Calculated properties

When a surface Si atom (bonded to 3 Si, and to Hf of the adsorbate; 0.2 Å above the adsorbate-free surface's top heavy atom) beside the adsorbed product of the step Si-H* + Hf(NEt2)4 → Si-Hf(NEt2)3* + HNEt2 on 2×1-reconstructed Si(100) slab with both atoms of every dimer singly H-terminated (areal coverage of 0.85 per square nanometer) is calculated with PBEsol ΔSCF on r2SCAN+rVV10 geometries (remark: its lab check passed, but had no case like this; the product may have lower forms), the Si 2p3/2 core-level binding energy (CLBE, from the surface's pre-adsorption vacuum level, aligned to one measured peak) is 103.73 eV and the Si 2p3/2 core-level shift with respect to the substrate line is -0.26 eV. When the band of the O-H stretch of OH bonded to two Al (5 modes per cell) at the reacting site after the step O-H* + HfI4 → O-HfI3* + HI on hydroxylated α-Al2O3(0001), with 15.3 bridging OH per nm² (1.4 nm² cell) is calculated with r2SCAN+rVV10 (remark: such values missed their lab check in r2SCAN+rVV10; the product may have lower forms), the intensity-weighted average harmonic wavenumber is 3756 cm-1, the band position with Morse anharmonic correction is 3556 cm-1 and the harmonic frequency with H replaced by D is 2736 cm-1. When the reaction AsH3(g) → AsH2* + H* (dissociative adsorption) at the two atoms of one dimer (bare Si and bare Si) on uncovered Si$_{0.75}$Ge$_{0.25}$(001) growth surface with 2×1 surface symmetry (periodic surface cell, 2.41 nm²) is calculated with transition-state theory on RPBE//r2SCAN+rVV10 (remark: r2SCAN+rVV10 missed its lab check on barriers; one random arrangement of the alloy), the log rate (base 10, s⁻¹ per free site) with the gas at 1 Torr as the initial state, at 400 °C is 0.8, the log rate (base 10, s⁻¹ per free site) with the gas at 1 Torr as the initial state, at 600 °C is 1.2, the log rate (base 10, s⁻¹ per free site) with the gas at 1 Torr as the initial state, at 800 °C is 1.5, the log rate (base 10, s⁻¹ per free site) with the gas at 1 Torr as the initial state, at 1000 °C is 1.8, the log10 k (s⁻¹) for barrier crossing from the adsorbed state, 400 °C is 8.8 and the log10 k (s⁻¹) for barrier crossing from the adsorbed state, 600 °C is 9.6. We ran RPBE on a 4-atom Co cluster on bare RuO2(110) (unreacted with the surface) (remark: the same calculation in r2SCAN+rVV10 missed its lab check; the slab's magnetism may be an artefact) and found that its energy of the heaped or upright form less the flat-lying form is 0.38 eV. When an In atom (neighbours O at 2.07, 2.08, 2.14, 2.27 and 2.29 Å; nearest metal Ga at 3.00 Å; 5.42 Å from the defect) at an O vacancy (charge +1; the missing O was bonded to 2 In, 1 Ga and 1 Zn; nearest metals Ga at 1.8 Å, Zn at 1.9 Å, In at 2.7 Å, In at 2.8 Å and Zn at 3.3 Å) in amorphous In-Ga-Zn oxide (In:Ga:Zn = 2:1:2) is calculated with LAK on r2SCAN geometries (remark: a learned potential made the glass; this form is never the stable one in HSE06), the s-channel spin population in the atom's projector augmented-wave sphere is 0.001 electrons, the on-site p spin magnetisation within the PAW radius is 0.000 electrons and the atomic d spin population ρ$_{d}$ within the PAW radius is 0.000 electrons. We ran scalar-relativistic r2SCAN on the isolated neutral B–Ag diatomic system (lowest-lying state found, rV(r)/(Z_1Z_2) in atomic units) (remark: not checked against measurements) and found that its screening function at an interatomic distance of 0.4 Å is 0.109, its screening function at an interatomic distance of 0.45 Å is 0.0894, its screening function at an interatomic distance of 0.5 Å is 0.0745, its screening function at an interatomic distance of 0.6 Å is 0.0524, its screening function at an interatomic distance of 0.7 Å is 0.0353 and its screening function at an interatomic distance of 0.8 Å is 0.0232. When N on O's site in amorphous In-Ga-Zn oxide (In:Ga:Zn = 3:1:2) (at an O site originally bonded to Zn at 1.93 Å, Zn at 1.94 Å, In at 2.05 Å) is calculated with HISS (remark: a learned potential made the glass; not checked against measurements, and a related check on crystals missed; a single hole may be bound too weakly; one site in one model), the correlation energy U is 1.14 eV. When N on O's site in amorphous In-Ga oxide (In:Ga = 2:1) (at an O site originally bonded to Ga at 1.85 Å, In at 2.07 Å, In at 2.11 Å) is calculated with DFT-r2SCAN (remark: a learned potential made the glass; not checked against measurements, and a related check on crystals missed; a single hole may be bound too weakly; one site in one model; may include the glass's own relaxation), the correlation energy U is 0.81 eV. We ran harmonic transition-state theory on r2SCAN+rVV10//rev-vdW-DF2 on the reaction SiI* + H* → HI* + Si* on Ru/Si-terminated CsCl-type RuSi(110) (remark: the same calculation in rev-vdW-DF2 missed its lab check on barriers) and found that its log10 of the forward rate constant in site⁻¹ s⁻¹ at 200 °C and unit coverages is -2.8, its log10 of the forward rate constant in site⁻¹ s⁻¹ at 300 °C and unit coverages is 0.0, its log10 of the forward rate constant in site⁻¹ s⁻¹ at 400 °C and unit coverages is 2.0 and its log10 k$_{b}$ (s⁻¹ per site, unit coverages) at 300 °C is 11.0. When Cd$_\text{W}$ in 2H-WSe$_{2}$ in P6$_{3}$/mmc is calculated with DFT-HSE06, the zero-phonon transition energy for electron capture by the q = 0 defect is 1.11 eV, the d$_{FC}$ (electron capture, initial charge state 0) is 0.07 eV, the peak emission energy E$_{em}$ for electron capture at charge 0 (if radiative) is 1.04 eV and the emission FWHM at 300 K for electron capture in charge state 0 is 0.14 eV. When Al-terminated L10 TiAl(110) with a flat, clean surface (primitive surface cell) is calculated with DFT-r2SCAN (remark: not checked against measurements), the fraction of electron reflection that is interband is 0.01. When the reaction CH2CHCCH* → CHCHCCH* + H* on Ru(10-11) is calculated with harmonic transition-state theory on r2SCAN+rVV10//rev-vdW-DF2 (remark: the same calculation in rev-vdW-DF2 missed its lab check on barriers), the decadic logarithm of the forward rate coefficient in s⁻¹ at 200 °C is 11.2, the decadic logarithm of the forward rate coefficient in s⁻¹ at 300 °C is 11.5, the decadic logarithm of the forward rate coefficient in s⁻¹ at 400 °C is 11.8, the log10 k$_{b}$ (s⁻¹ per site, unit coverages) at 300 °C is 6.4 and the log10 of the reaction probability per incident gas molecule at 300 °C is 0.0. When hexagonal MoSe$_{2}$ (2H, P63/mmc) with 12.5% V occupancy of the Mo site (2.0×10²¹ V atoms/cm³) (bulk layered structure, periodically repeated neutral impurities, r2SCAN+rVV10 lattice of the pure host, spin-orbit coupling not included) is calculated with TASK on r2SCAN+rVV10 geometries (remark: not checked against measurements; one dopant per cell can't show mixed charge states), the number of delocalised holes introduced per dopant is 1. We ran LAK on r2SCAN geometries on an O atom (bonded to 4 In at 2.12 to 2.34 Å) in non-crystalline In-Ga oxide of metal composition In:Ga = 3:1 (quenched, defect-free, sample ID 1) (remark: such values missed their lab check; a learned potential made the glass) and found that its ¹⁷O NMR quadrupolar coupling parameter C_Q is 1.98 MHz. We ran DFT-r2SCAN on the 90° Shockley partial in InP in F-43m (Burgers vector 1/6⟨112⟩, line along ⟨110⟩, glide plane (111), core structure: glide set, with the double-period reconstruction, dipole array with cores 20 Å apart) (remark: the same calculation in HSE06 missed its lab check) and found that its highest occupied level relative to the bulk VBM, over both cores (bulk band gap 1.03 eV) is 0.47 eV and its E$_{LUMO}$ − E$_{VBM}$(bulk), lowest over both cores (bulk E$_{g}$ = 1.03 eV) is 1.04 eV. We ran G0W0@r2SCAN + r2SCAN+rVV10 relaxation energies on F$_\text{Se}$ in orthorhombic GeSe (remark: not converged with the cell's size; not checked against measurements) and found that its transition level ε(+1/−1) measured from the VBM is 0.94 eV. We ran optB88-vdW//rev-vdW-DF2 on SiHN(C(CH3)(NCH3))(CH3) adsorbed on Ni/Si-terminated NiSi(111) (remark: the same calculation in rev-vdW-DF2 missed its lab check; the surface itself rearranges) and found that its ΔE$_{form}$ (ref. CH$_{4}$(g), NH$_{3}$(g), SiH$_{4}$(g), H$_{2}$(g)) is 2.08 eV. We ran rev-vdW-DF2//r2SCAN+rVV10 on the removal of one surface atom as GaF3(g) on F-substituted, OH-terminated amorphous InGaZnO$_{4}$ (rearranged, 3.4 OH nm⁻² replaced) (1.16 nm^2 surface supercell) (remark: not checked against measurements; an upper bound; one patch of a glass that a learned potential made) and found that its E$_{removal}$ (easiest site found, any ligands from the surface) is 5.83 eV. When the reaction Ga* + 3 F* + Al(CH3)3(g) → Ga vacancy + GaF2(CH3)(g) + AlF(CH3)2(g) at a top Ga atom (originally bonded to 3 F and 2 O) on fluorinated β-Ga2O3(010), with 11.6 F per nm² (1.37 nm² cell) is calculated with HSE06-D3(BJ)//r2SCAN+rVV10 (remark: r2SCAN+rVV10 missed its lab check on which materials etch; the surface is metastable, as it has a lower form), the overall reaction energy per atom removed is 2.77 eV. We ran RPBE//rev-vdW-DF2 on Al(N(CH$_{3}$)$_{2}$)3* + NiCl$_{2}$* → Al(N(CH$_{3}$)$_{2}$)3Cl* + NiCl* on the Al/Ni-terminated NiAl(110) surface (remark: only an estimate, as no saddle converged) and found that its barrier height from the separately adsorbed reactants is 1.01 eV. We ran DFT-r2SCAN on a freestanding 1.24 nm (111) film of NiSi$_{2}$ in Fm$\bar{3}$m (conduction along [1$\bar{2}$1] at 300 K, slab of 12 atomic layers cleaved to leave Si 0.78 Å above the underlying Ni plane on each face, ordered array of 8 O adatoms per nm² on the upper face) (remark: not checked against measurements) and found that its ballistic Landauer conductance per unit width at μ − E$_{F}$ = -0.2 eV is 4.82 G₀/nm, its ballistic Landauer conductance per unit width at μ − E$_{F}$ = -0.1 eV is 5.80 G₀/nm, its ballistic Landauer conductance per unit width at μ − E$_{F}$ = +0.1 eV is 7.37 G₀/nm and its ballistic Landauer conductance per unit width at μ − E$_{F}$ = +0.2 eV is 7.27 G₀/nm. When a kink in the step along [011] on the (100) surface of Ni in Fm-3m (unreconstructed, from the vicinal (11 -2 1) surface with kinks 7.3 Å apart and terraces 9.0 Å wide, mean over the Ni atoms with 10 neighbours within 2.94 Å) is calculated with DFT-PBEsol, the displacement Δz from the ideal bulk site along the outward normal of the vicinal surface is 0.05 Å, the average relative bond-length change Δd/d$_{bulk}$ is -0.3 %, the centroid of the occupied d-projected DOS with respect to E$_{F}$ is -1.90 eV and the local magnetic moment is 0.68 μB. We ran r2SCAN + Kubo-Greenwood on PBEsol geometries on randomly distributed N interstitials in MoSi$_{2}$ in I4/mmm (12.2 defects per 100 lattice sites, static lattice, directionally averaged) (remark: not checked against measurements; the true value may be far higher, owing to localization; the host has few or slow carriers, so it may be off severalfold; not fully relaxed) and found that its residual resistivity ρ$_{0}$ is 679 μΩ-cm and its ρ$_{res}$/c (c = defect concentration) is 56 μΩ cm per % of sites. When CH3NCH2 adsorbed on Al-terminated Al3Ta(110) is calculated with detailed balance with unit sticking on optB88-vdW//rev-vdW-DF2 (remark: the same calculation in rev-vdW-DF2 missed its lab check on binding energies), the log10 of the desorption rate constant in s⁻¹ at 200 °C is 1.6, the log10 of the desorption rate constant in s⁻¹ at 300 °C is 4.4 and the log10 of the desorption rate constant in s⁻¹ at 400 °C is 6.4. We ran DFT-HSE06 on Co-doped polar orthorhombic Hf$_{0.5}$Zr$_{0.5}$O$_{2}$ (Pca2₁) with Co on 3.12% of cation sites and charge-compensating vacancies on 1.56% of O sites (zero pressure, one Zr$_{16}$Hf$_{15}$CoO$_{63}$ SQS) and found that its mean static dielectric constant at fixed strain is 22.7, its clamped static relative permittivity along a (long axis) is 19.6, its static relative permittivity ε$_{r}$ along the b axis at constant strain is 24.0 and its static relative permittivity ε$_{r}$ along the polar c-axis at constant strain is 24.3. When an N dangling bond (backed by two Si) near the interface of nitrided SiO2 on Si0.75Ge0.25(110) strained to Si (0.2 Å into the Si0.75Ge0.25 from interface 2) is calculated with DFT-HSE06 (remark: one site in one model; the defect moves or rebonds away from this site; this method missed its lab check), the A$_{iso}$(29Si) of the atom with the highest spin population, q = 0 is -308.1 MHz. We ran DFT-PBEsol on V on C's site in 4H-SiC in P63mc (4H polytype, quasi-cubic (k) C site, neutral, 3 unpaired electrons, V relaxed off the site, like an interstitial beside a vacancy) (remark: from a small supercell, whose images affect the defect strongly) and found that its minimum vanadium–carbon separation within the combined coordination environment of V and its starting site is 2.14 Å, its V–C bond-stretching force constant (closest C atom among the neighbours of V and of its original site) is 7.4 eV/Å², its interatomic distance from V to each of its 2nd to 3rd nearest C among the neighbours of V and of its original site is 2.17 Å, its spring constant for stretching between vanadium and each of the 2nd through 3rd closest carbon atoms adjacent to it or to its initial position is 6.3 eV/Å², its d(V–Si) for the 2 closest Si neighboring V or its starting site is 2.20 Å and its spring constant for stretching between vanadium and each of the 2 closest silicon atoms adjacent to it or to its initial position is 14.1 eV/Å². We ran ωB97M-V/SMD//B3LYP-D4 on the wet-etch step in which aqueous F⁻ breaks the Ge-Si bond of the SiGe cluster model GeH(SiH$_{3}$)F-SiH$_{3}$ (associative pathway, 3 additional explicit waters, etchant concentration 1 mol/L) (remark: this method missed its lab check; no saddle was found, so a constrained structure stands in for it) and found that its Gibbs energy of the second transition state relative to the separated reactants (Ge-O forms and Ge-Si breaks, 25 °C) is 140.8 kJ/mol. We ran LC-ωPBE-D3(BJ)/SMD//B3LYP-D4 on Ge-Ge bond cleavage in GeH$_{2}$(OH)-GeH$_{3}$ (a cluster model of germanium) by OH⁻ in aqueous solution (associative pathway, 3 additional explicit waters, etchant concentration 1 mol/L) (remark: this method missed its lab check) and found that its ΔG(separated reactants → product complex) at 25 °C is 17.5 kJ mol⁻¹. We ran LAK on r2SCAN geometries on an In atom (bonded to 6 O; 3.81 Å from the defect) at interstitial H (charge -1; as H on metal; nearest metals In at 2.0 Å, In at 2.0 Å, Zn at 2.4 Å, Zn at 2.8 Å and In at 3.6 Å) in amorphous indium gallium zinc oxide with an atomic ratio of In:Ga:Zn = 5:1:3 (remark: such values missed their lab check, which had only other elements; a learned potential made the glass; usually not the lowest form at this charge) and found that its ¹¹⁵In quadrupolar coupling constant C_Q is -131 MHz. We ran r2SCAN-D4/SMD//B3LYP-D4 on ZrF$_{3}$–OZr(OH)$_{3}$ + H2O (aqueous Zr–O cleavage, ZrO$_{2}$ cluster model) (hydrolysis in pure water, 3 additional explicit water molecules) (remark: this method missed its lab check; the change with temperature is unreliable; the metal has fewer neighbors than in many solids, so may react far more easily than its film; the metal may hold too few waters; ωB97M-V's barriers on metals are below measured ones; forms with a further bridge, which can be much lower, were left out) and found that its log10 of the Eyring rate constant per bond (s⁻¹) in pure water at 80 °C is 6.4 and its log10 of the Eyring rate constant per bond (s⁻¹) in pure water at 160 °C is 7.5. We ran PW6B95-D3(BJ)//ωB97X-D3(BJ) on the product complex of the gas-phase protolysis ScCp3 + HI → ScCp2I + CpH (spin-zero state) (remark: not checked against measurements) and found that its H − H(separated reactants) at 298 K is -132.3 kJ mol⁻¹.